First-principles data

CsBiCrCl$_6$ (C2, monoclinic) was studied in HSE06 hybrid DFT, where its maximum absolute local magnetic moment on Cr (atomic-sphere integration) equals 3.46 Bohr magnetons. Within r2SCAN meta-GGA, YFe (Cmcm, orthorhombic) is found to have a shortest Fe–Fe distance of 2.43 angstrom and a first-neighbor distance r(Y–Fe) of 2.97 angstrom. Ti$_4$AuAlN$_2$ (P$\bar{6}$m2, hexagonal) was studied in r2SCAN meta-GGA, where its reflectance at 450 nm equals 53 %, its reflectance at 550 nm equals 53 %, its reflectance at 633 nm equals 51 % and its reflectance at 650 nm equals 52 %. Ti2MnB2 (P4/mbm) was studied in r2SCAN meta-GGA, where its position of the reflectivity dip equals 740 nm and its R at the reflectance dip equals 50 %.